Calculated properties

| compound | method | E − E_initial [eV] |
|---|---|---|
| Si(001) surface with 1 As, 1 P and 4 H atoms added (configuration 309665) | PBEsol | 1.14 |